Task: estimate the MS-PBEl result for CsCl-type LaSb [Pm-3m].
Answer: density of states within about 0.2 eV of the Fermi energy 0.716 states/eV per atom and average Fermi velocity 3.508 10⁵ m/s

Experiment gives unstrained Ni2B (I4/mcm) a band gap of 0 eV (metallic, no gap).
Q: What does r2SCAN give for Ni2B [I4/mcm] (+1% [001] uniaxial strain)?
A: The calculated bandgap is 0.00 eV.

Task: estimate the r2SCAN result for Hf3NbO8 [Cmmm] (+2% [001] uniaxial strain).
Answer: ΔE vs. the undeformed cell 2.859 meV/atom and uniaxial stress (+ tensile, − compressive) 4.504 GPa

Q: What does MS1 give for Sc4AsTeSe3 [P1] (P1 order) (remark: doubtful: it includes the strain energy of another functional's geometry)?
A: The relative energy E_rel (reference: Cm ordering) is -6.075 meV/atom.

Task: estimate the GFN1-xTB (tight binding) result for 4H-Ag (-1% [11-20] uniaxial strain).
Answer: ΔE vs. the undeformed cell 0.595 meV/atom and uniaxial stress (+ tensile, − compressive) -1.041 GPa

Q: What does RS-DDH give for orthorhombic SiS2 ((010) in-plane biaxial strain of -3%) (remark: doubtful: the result may owe much to the strain of another method's geometry)?
A: The median ħω of optical transitions is 9.610 eV.

Q: What does HSE06 give for Cs2Ag2NiPdSe4 [Pmm2]?
A: The calculated direct gap Eg,dir is 0.586 eV and the hole effective mass mh* harmonically averaged over directions is 0.627 m_e.

Experimentally, V2S3 (phase not stated) has a density of 4.7 g/cm³ (specific gravity).
Task: estimate the PBEsol result for V2S3 [R-3c].
Answer: crystallographic density Dx 4.362 g/cc, average nearest-neighbor distance ⟨dNN⟩ 2.309 Å, cell parameter a 5.594 Å, lattice constant c 16.70 Å and mean distance d_avg of the 6 nearest atoms from the V site 2.337 Å

Task: estimate the HSE12s result for CrCoPt2 [P4/mmm] (remark: doubtful: the cell isn't fully relaxed).
Answer: magnetic moment per atom 1.62 μ_B/atom

Task: estimate the r2SCAN result for SrRu2O6 [P-31m].
Answer: atomic volume 13.7 Å^3/atom

Q: What does LDA give for AgSn2Te3 [Immm] (remark: doubtful: it includes the strain energy of another functional's geometry)?
A: The heat of formation is -0.16 eV per atom.

Task: estimate the r²SCAN+D3(BJ) result for CS2 [C2/c].
Answer: mean first-shell distance at the S site 1.552 Å